Simulation summary

compound & space group & case & theory & remark & mean outward shift of the defect site's first shell of neighbours [Å] & largest shift of a host atom [Å] \\
\hline
trigonal FeMnNi & P3m1 & V$_{Ni}$[0], 27-atom supercell & DFT-PBEsol & doubtful & -0.024 & 0.032 \\
rhombohedral ordered Mg$_{0.2}$Zn$_{0.8}$O & R-3m & V$_{Mg}$[0], 40-atom supercell & DFT-PBE & - & 0.149 & 0.152 \\
orthorhombic bismuth selenoiodide & Pnma & V$_{I}$[0], 24-atom supercell & r2SCAN+D3(BJ) & - & -0.116 & 0.186 \\
monoclinic Al$_2$GaIn$_3$Sb$_6$ & Cm & V$_{Sb}$[0] (site 2 of 6), 36-atom supercell & DFT-PBEsol & - & -0.717 & 2.873 \\
trigonal PtSe$_8$Sn$_3$ & P-3m1 & Pt$_{Sn}$[0] (site 2 of 2), 36-atom supercell & rev-vdW-DF2 & - & -0.207 & 0.207 \\
zinc-blende tantalum carbide & - & V$_{C}$[0], 32-atom supercell & DFT-PBE & - & -0.081 & 0.081 \\
tetragonal AsCuSiZr & P4/nmm & V$_{Cu}$[0], 32-atom supercell & DFT-PBE & - & -0.053 & 0.068 \\
Y2Ga2AlInN6 & P1 & neutral Y vacancy (site 1 of 2), 36-atom cell & DFT-PBE & - & 0.188 & 0.300 \\
TiTaCo3Al3 & P-4m2 & neutral Ti-on-Ta antisite, 32-atom cell & DFT-PBEsol & - & -0.019 & 0.028 \\
orthorhombic AgS$_3$Ta & Cmcm & Ta$_{Ag}$[0], 30-atom supercell & DFT-PBEsol & - & -0.187 & 0.600 \\
Ga3AlAs4 & Pmm2 & neutral As-on-Ga antisite (site 1 of 2), 32-atom cell & DFT-PBEsol & - & 0.122 & 0.138 \\
orthorhombic Ag$_2$O$_2$Pd & Immm & Ag$_{Pd}$[0], 35-atom supercell & DFT-r2SCAN & - & 0.236 & 0.249 \\
rhombohedral PdRuSi$_4$ & R-3m & V$_{Pd}$[0], 24-atom supercell & DFT-r2SCAN & - & -0.039 & 0.546 \\
hexagonal As$_2$O$_9$Si$_3$ & P6$_3$/m & V$_{O}$[0] (next to 1 As and 1 Si), 28-atom supercell & PBE+D3(BJ) & - & -0.309 & 0.403 \\
hexagonal Mg$_4$SrTi & P-6m2 & V$_{Sr}$[0], 36-atom supercell & DFT (LDA) & - & -0.054 & 0.319 \\
hexagonal CuGa$_2$InO$_4$ & P-6m2 & Cu$_{Ga}$[0], 32-atom supercell & DFT-PBEsol & - & 0.032 & 0.036 \\